4H-SiC, Al–vacancy defect pair (Al<sub>Si</sub>–Vac<sub>Si</sub>), on the hexagonal site of Si and the quasi-cubic site of Si, net spin 2 μB at charge -1 and 3 μB at charge -2; HSE06 hybrid DFT (remark: the same atoms are lower as another defect; the spin is unsure; may be a broken-symmetry spin state; the pair isn't bound at some charges); trap level E<sub>t</sub> − E<sub>v</sub> (-1/-2) 1.70 eV; trap depth E<sub>c</sub> − E<sub>t</sub> (-1/-2) 1.44 eV
rutile TiO<sub>2</sub>, Os incorporated on the Ti sublattice (Os<sub>Ti</sub>), net spin 3 μB at charge +1 and 2 μB at charge 0; HISS (remark: depends on the cell's size; this method missed its lab check); trap level E<sub>t</sub> − E<sub>v</sub> (+1/0) 2.76 eV; trap depth E<sub>c</sub> − E<sub>t</sub> (+1/0) 1.40 eV
zinc-blende GaP (space group F-43m), Nb on Ga's site, net spin 1 μB at charge +1 and 2 μB at charge 0; HISS (remark: this method missed its lab check); trap level E<sub>t</sub> − E<sub>v</sub> (+1/0) 0.57 eV; trap depth E<sub>c</sub> − E<sub>t</sub> (+1/0) 1.98 eV
hexagonal La<sub>2</sub>O<sub>3</sub> (space group P-3m1), Hf–Sr defect pair (Hf<sub>La</sub>–Sr<sub>La</sub>), in its lowest form at each charge; r2SCAN meta-GGA (remark: not checked against measurements); trap level E<sub>t</sub> − E<sub>v</sub> (-1/-2) 4.21 eV
Ge, Bi–P defect pair (Bi<sub>Ge</sub>–P<sub>Ge</sub>), net spin 1 μB at charge +1 and 0 μB at charge 0; HISS (remark: one charge is never the lowest (negative U); it has rearranged away from the named sites; this method missed its lab check); trap level E<sub>t</sub> − E<sub>v</sub> (+1/0) 0.41 eV; trap depth E<sub>c</sub> − E<sub>t</sub> (+1/0) 0.65 eV
monoclinic HfO<sub>2</sub> (space group P2<sub>1</sub>/c), In–Lu defect pair (In<sub>Hf</sub>–Lu<sub>Hf</sub>), net spin 1 μB at charge -1 and 0 μB at charge -2, in a metastable form at charge -2; DD-r2SCAN (remark: one charge is never the lowest (negative U); the pair isn't bound at some charges); trap level E<sub>t</sub> − E<sub>v</sub> (-1/-2) 1.48 eV; trap depth E<sub>c</sub> − E<sub>t</sub> (-1/-2) 5.10 eV
WO3 (space group P21/c), interstitial Ag; HSE06 hybrid DFT (remark: a lower state may be missing; less sure for a partly filled d or f shell; a charge may not be stable; the host's gap is unsure; this method missed its lab check); trap level E<sub>t</sub> − E<sub>v</sub> (+3/+2) 0.54 eV; trap depth E<sub>c</sub> − E<sub>t</sub> (+3/+2) 2.63 eV; trap level E<sub>t</sub> − E<sub>v</sub> (+2/+1) 0.65 eV; trap depth E<sub>c</sub> − E<sub>t</sub> (+2/+1) 2.52 eV
InAl<sub>3</sub>P<sub>4</sub> (space group P-43m), Ag interstitial defect (Ag<sub>i</sub>), an ordered alloy; DD-RSH-CAM (remark: a lower state may be missing; less sure for a partly filled d or f shell; a charge may not be stable; this method missed its lab check); trap level E<sub>t</sub> − E<sub>v</sub> (+1/-1) 2.45 eV; trap depth E<sub>c</sub> − E<sub>t</sub> (+1/-1) 0.10 eV
Si on Sn's site in free-standing monolayer SnS (puckered); r2SCAN+rVV10 with spin–orbit coupling (remark: the same atoms are lower as another defect; an unsure charge correction; such values missed their lab check); trap level E<sub>t</sub> − E<sub>v</sub> (0/-2) 2.08 eV; trap depth E<sub>c</sub> − E<sub>t</sub> (0/-2) -0.29 eV; (0/-2) charge transition level relative to the vacuum level -2.89 eV
interstitial Y in Si-rich a-SiN:H (13 at.% H), mean over cells' lowest sites; r2SCAN meta-GGA (remark: not checked against measurements; the glass is a bond-switching model; a charge between them is left out, as it didn't stay on the guest); trap level E<sub>t</sub> − E<sub>v</sub> (+3/+1) 0.04 eV
rutile SnO2 (space group P42/mnm), N on O's site, net spin 2 μB at charge +1 and 1 μB at charge 0; DD-r2SCAN (remark: one charge is never the lowest (negative U)); trap level E<sub>t</sub> − E<sub>v</sub> (+1/0) 0.91 eV; trap depth E<sub>c</sub> − E<sub>t</sub> (+1/0) 3.08 eV
CuAu-I ordered InGaAs2 (space group P-4m2), Te on As's site next to a vacancy of Ga, an ordered alloy, in its lowest form at each charge; DD-r2SCAN (remark: not checked against measurements); trap level E<sub>t</sub> − E<sub>v</sub> (-1/-2) 0.36 eV; d(E<sub>T</sub> − E<sub>V</sub>)/dp, -1/-2 level -9 meV/GPa; rate of change with pressure of E<sub>C</sub> − E<sub>T</sub> for the (-1/-2) level 109 meV/GPa
GaN, Ca–vacancy defect pair (Ca<sub>Ga</sub>–Vac<sub>Ga</sub>), net spin 0 μB at charge 0 and 1 μB at charge -1; HISS (remark: this method missed its lab check); trap level E<sub>t</sub> − E<sub>v</sub> (0/-1) 2.05 eV; trap depth E<sub>c</sub> − E<sub>t</sub> (0/-1) 2.01 eV
trigonal LiNbO<sub>3</sub>, Fe incorporated on the Nb sublattice (Fe<sub>Nb</sub>); HSE06 hybrid DFT (remark: a less sure level; less sure for a partly filled d or f shell; an unsure finite-size correction; the host's gap is unsure; this method missed its lab check); trap level E<sub>t</sub> − E<sub>v</sub> (+6/+4) 0.98 eV; trap depth E<sub>c</sub> − E<sub>t</sub> (+6/+4) 4.15 eV
HfSiO4 (space group I41/amd), Al on Si's site next to B on Si's site, in its lowest form at each charge; DD-r2SCAN (remark: not checked against measurements); trap level E<sub>t</sub> − E<sub>v</sub> (0/-1) 1.75 eV; d(E<sub>T</sub> − E<sub>V</sub>)/dp, 0/-1 level -22 meV/GPa; rate of change with pressure of E<sub>C</sub> − E<sub>T</sub> for the (0/-1) level 46 meV/GPa
wurtzite BeO (space group P63mc), vacancy of O, net spin 1 μB at charge +1 and 0 μB at charge 0; r2SCAN meta-GGA (remark: this method missed its lab check); trap level E<sub>t</sub> − E<sub>v</sub> (+1/0) 3.34 eV; trap depth E<sub>c</sub> − E<sub>t</sub> (+1/0) 5.22 eV